DFT results

formula & symmetry & method & result \\
\hline
C2H6S6 & P2_1/c, monoclinic & DFT-LDA & average electron effective mass 1.91 mₑ \\
YSc2Al2N5 & C2/m, monoclinic & DFT (r2SCAN) & theoretical smallest direct gap 1.608 eV \\